Calculated properties

compound & space group & system & functional & remark & result \\
\hline
monoclinic hafnium dioxide & P2₁/c & W on the Hf site paired with Ca on the Hf site, q = 0 & r2SCAN & - & Bader charge of one Hf atom 4.5 Å from the defect center 2.64 e \\
4H-SiC(0001), with one OH on each top Si atom & - & reaction O-H* + InMe3 → O-InMe2* + CH4 (first ligand exchange), 0.98 nm² cell & transition-state theory on r2SCAN+rVV10 & this method missed its lab check on barriers; on the hexagonally stacked one of this polytype's two terraces & base-10 logarithm of the forward reaction rate (s⁻¹ per vacant site) for the gaseous reactant at 1 Torr and 100 °C 2.1; base-10 logarithm of the forward reaction rate (s⁻¹ per vacant site) for the gaseous reactant at 1 Torr and 200 °C 1.6; base-10 logarithm of the forward reaction rate (s⁻¹ per vacant site) for the gaseous reactant at 1 Torr and 300 °C 1.2; base-10 logarithm of the forward reaction rate (s⁻¹ per vacant site) for the gaseous reactant at 1 Torr and 400 °C 1.0; log10 of the first-order rate constant in s⁻¹ for barrier crossing from the adsorbed state at 100 °C 6.7; log10 of the first-order rate constant in s⁻¹ for barrier crossing from the adsorbed state at 200 °C 7.9 \\